With r2SCAN ΔSCF on r2SCAN+rVV10 geometries, we obtain for a surface Ti atom (bonded to 5 O, and to O of the adsorbate; 1.6 Å below the adsorbate-free surface's top heavy atom) beside intact adsorbed acetylacetone (enol) on hydroxylated (001) surface of anatase TiO2 with 4.7 terminal OH groups per nm² (surface coverage 0.78 nm⁻²) (remark: the real surface's full reconstruction is left out; its calibration, in a metal, may not carry over; less sure, as electrons probably drifted into a level that the hole pulls down; less sure for a transition metal in a compound) a binding energy Eb of the titanium 2p3/2 level with respect to the vacuum level of the surface without adsorbates (calibrated to one measured line) of 463.52 eV. Calculations on a surface Ti atom (bonded to 5 N, and to O of the adsorbate; 0.1 Å below the adsorbate-free surface's top heavy atom) beside intact adsorbed COS on bare TiN(100) (coverage 0.86 per nm²) with RPBE ΔSCF on r2SCAN+rVV10 geometries (remark: its lab check passed, but had no case like this; its calibration, in a metal, may not carry over) yield a Ti 2p3/2 binding energy (referenced to the Fermi level, calibrated to one measured line) of 454.94 eV. With r2SCAN ΔSCF on r2SCAN+rVV10 geometries, we obtain for a Ti atom (in Cl3Ti; bonded to 3 Cl, and to 4 Al of the surface) of the adsorbed product of the step TiCl4 → TiCl3* + Cl* on bare Al(111) (coverage 0.91 per nm²) (remark: its lab check passed, but had no case like this; its calibration, in a metal, may not carry over; the product may have lower forms; less sure for a transition metal in a compound) a Ti 2p3/2 binding energy (referenced to the Fermi level, calibrated to one measured line) of 453.84 eV. Calculations on a Ti atom (bonded to 5 N at 1.99 to 2.17 Å and 1 Cl at 2.69 Å; bonded to the added Cl; in the electrode's outer plane against the amorphous HfO2) at Cl on O's site (2.4 Å into the amorphous HfO2 from the electrode's outer plane) in a stack of amorphous HfO2/amorphous SiO2 stack sandwiched between TiN(001) electrodes with 1.7 additional oxygen atoms/nm² with r2SCAN ΔSCF (remark: atoms' shifts narrowly missed their lab check; one small model of the interface; the stack has a lower, rebuilt form; includes a wider rearrangement of the stack) yield a Ti 2p3/2 BE (vs. EF, calibrated to one measured line) of 455.15 eV and a Ti 2p core-level shift relative to the mean binding energy inside the defect-free electrode of 0.02 eV. Calculations on a Ti atom (bonded to 5 N at 2.01 to 2.16 Å and 1 F at 2.21 Å; bonded to the added F; in the electrode's outer plane) at F on O's site (2.0 Å into the amorphous SiO2 from the electrode's outer plane) in a stack of amorphous SiO2 between TiN(001) electrodes with 1.7 more O per nm² with PBEsol ΔSCF on r2SCAN geometries (remark: atoms' shifts narrowly missed their lab check; one small model of the interface) yield a Ti 2p3/2 BE (vs. EF, calibrated to one measured line) of 455.77 eV, a Ti 2p core-level shift relative to the mean binding energy inside the defect-free electrode of 0.22 eV, an initial-state (IS) core-level shift ΔEIS of Ti 2p, with the mean binding energy inside the electrode of the defect-free system taken as zero of 0.29 eV and a final-state contribution to the Ti 2p core-level shift relative to the mean line inside the electrode without the defect of -0.07 eV. Calculations on a Ti atom (bonded to 3 N at 2.04 to 2.13 Å, 1 O at 2.25 Å and 1 Si at 2.57 Å; bonded to the added Si; in the electrode's outer plane that the polarization points towards) at Si on Zr's site (2.1 Å into the orthorhombic Hf0.5Zr0.5O2 from the electrode's outer plane that the polarization points towards) in a stack of orthorhombic Hf0.5Zr0.5O2 between TiN(111) electrodes with PBEsol ΔSCF on r2SCAN geometries (remark: atoms' shifts narrowly missed their lab check; one small model of the interface; includes a wider rearrangement of the stack; atoms move off their sites; the stack's own moments are left out) yield a Ti 2p3/2 BE (vs. EF, calibrated to one measured line) of 454.95 eV, a Ti 2p core-level shift relative to the mean binding energy inside the defect-free electrode of -0.61 eV, an initial-state (IS) core-level shift ΔEIS of Ti 2p, with the mean binding energy inside the electrode of the defect-free system taken as zero of -0.67 eV and a final-state contribution to the Ti 2p core-level shift relative to the mean line inside the electrode without the defect of 0.06 eV. With r2SCAN ΔSCF on r2SCAN+rVV10 geometries, we obtain for a Ti atom (in Cl3Ti; bonded to 3 Cl, and to As of the surface) of the adsorbed product of the step TiCl4 → TiCl3* + Cl* on bare, unpassivated (110) InAs (surface coverage 0.64 nm⁻²) (remark: its lab check passed, but had no case like this; its calibration, in a metal, may not carry over; the product may have lower forms; less sure, as electrons probably drifted into a level that the hole pulls down; less sure for a transition metal in a compound) a binding energy Eb of the titanium 2p3/2 level with respect to the vacuum level of the surface without adsorbates (calibrated to one measured line) of 461.10 eV. With HSE06 ΔSCF on r2SCAN+rVV10 geometries, we obtain for a Ti atom (bonded to 4 F, and to 2 O of the surface) of intact adsorbed TiF4 on hydroxylated monoclinic HfO2(-111), with 2.3 terminal OH and 2.3 bridging OH per nm² (coverage 0.76 per nm²) (remark: its lab check passed, but had no case like this; its calibration, in a metal, may not carry over; less sure, as electrons probably drifted into a level that the hole pulls down; less sure for a transition metal in a compound) a binding energy Eb of the titanium 2p3/2 level with respect to the vacuum level of the surface without adsorbates (calibrated to one measured line) of 464.66 eV. Calculations on a surface Ti atom (bonded to 8 Si, and to S of the adsorbate; level with the adsorbate-free surface's top heavy atom) beside intact adsorbed COS on clean C54-TiSi2(001) (surface coverage 0.64 nm⁻²) with PBEsol ΔSCF on r2SCAN+rVV10 geometries (remark: its lab check passed, but had no case like this; the thin slab distorts; the surface is metastable, as it has a lower form; partly dissociated, with a bond stretched by over 18%; its calibration, in a metal, may not carry over) yield a Ti 2p3/2 binding energy (referenced to the Fermi level, calibrated to one measured line) of 453.82 eV. With r2SCAN ΔSCF on r2SCAN+rVV10 geometries, we obtain for a Ti atom (in Br4Ti; bonded to 4 Br, and to 4 Mo of the surface) of reacted TiBr4 (split into Br2Ti (on Mo) and 2 × Br (on Mo)) on pristine molybdenum (110) substrate (surface coverage 0.89 nm⁻²) (remark: its lab check passed, but had no case like this; its calibration, in a metal, may not carry over; other products may be lower; less sure for a transition metal in a compound) a Ti 2p3/2 binding energy (referenced to the Fermi level, calibrated to one measured line) of 454.20 eV. With r2SCAN ΔSCF, we obtain for a Ti atom (bonded to 5 N at 2.06 to 2.12 Å; 2.2 Å from the defect's centre; 2.1 Å into the electrode from the electrode's outer plane) at an N vacancy (4.2 Å into the electrode from the electrode's outer plane) in a stack of m-HfO2(010) with TiN(001) top and bottom electrodes (remark: atoms' shifts narrowly missed their lab check; one small model of the interface; the stack has a lower, rebuilt form) a Ti 2p3/2 BE (vs. EF, calibrated to one measured line) of 454.71 eV and a Ti 2p core-level shift relative to the mean binding energy inside the defect-free electrode of -0.38 eV.